When CdAu2SiSe2S2 (C2) is calculated with r2SCAN+rVV10, the formation enthalpy is -0.35 eV per atom.
When monoclinic Sb2 Te3 (C2/m) is calculated with r2SCAN+rVV10, the formation enthalpy is -0.09 eV per atom. Experimentally, Sb2 Te3 (rhombohedral, R-3m) has a formation enthalpy of -56.5 kJ/mol, or -0.117 eV/atom (298 K).
We ran r2SCAN+rVV10 on monoclinic Ag3 Sn1 Te3 (P21/c) and found that its formation enthalpy is -0.03 eV per atom.
When orthorhombic Pt3 Sr2 (Cmce) is calculated with r²SCAN, the formation enthalpy is -0.94 eV per atom.
When UPtGe (Pnma) is calculated with r²SCAN, the formation enthalpy is -0.86 eV per atom.
We ran r2SCAN+rVV10 on orthorhombic Cs2 Te3 (Immm) and found that its formation enthalpy is -0.92 eV per atom.
When monoclinic Ga3 In2 P3 S3 (Cm) is calculated with HSE06, the formation enthalpy is -0.54 eV per atom.
When Sm2Ni2In (Cmmm) is calculated with r²SCAN, the formation enthalpy is -0.50 eV per atom.
We ran r²SCAN on Y7Ta3O18 (P-1) and found that its formation enthalpy is -3.65 eV per atom.
We ran r²SCAN on TiNb (Cmmm) and found that its formation enthalpy is 0.05 eV per atom.
We ran r²SCAN on Ho2MgSi2 (P4/mbm) and found that its formation enthalpy is -0.78 eV per atom.
When SrGe2O5 (Cmce) is calculated with HSE06, the formation enthalpy is -2.09 eV per atom.
When tetragonal Ni8 Pt1 (I4/mmm) is calculated with r²SCAN, the formation enthalpy is -0.03 eV per atom.
We ran HSE06 on rhombohedral Al6 C3 N2 (R-3m) and found that its formation enthalpy is -0.61 eV per atom.
When Mn3Nb(PO4)6 (R3) is calculated with r²SCAN, the formation enthalpy is -2.23 eV per atom.
When Ba3SrTa2O9 (P63/m) is calculated with r²SCAN, the formation enthalpy is -3.27 eV per atom.
When tetragonal Pd6 Sb1 Sn1 (P4/mmm) is calculated with r²SCAN, the formation enthalpy is -0.43 eV per atom.
When tetragonal Bi1 Ga2 La5 (I4/mcm) is calculated with r2SCAN+rVV10, the formation enthalpy is -0.71 eV per atom.
When tetragonal Cd1 Ga2 P4 Sn1 (I-42m) is calculated with HSE06+D3, the formation enthalpy is -0.29 eV per atom.
When orthorhombic Al1 Ge1 Mo1 (Fdd2) is calculated with r²SCAN, the formation enthalpy is -0.26 eV per atom.
We ran r²SCAN on cubic La31 Sr1 (Pm-3m) and found that its formation enthalpy is 0.01 eV per atom.
We ran r2SCAN+rVV10 on TiTa6Re5 (Cmmm) and found that its formation enthalpy is -0.44 eV per atom.
We ran r²SCAN on rock salt TiB (Fm-3m) (no spin) and found that its formation enthalpy is -0.37 eV per atom. In experiments on TiB (Pnma), the formation enthalpy is -160 kJ/mol, or -0.829 eV/atom (298 K).
When C4H6ON2S2 (P-1) is calculated with r2SCAN+rVV10, the formation enthalpy is -0.11 eV per atom.